Computed values

Formula, Space group, Functional, Calculated smallest direct gap [eV]
Ge₂S₃H₂, No. 148, MN12-SX, 3.305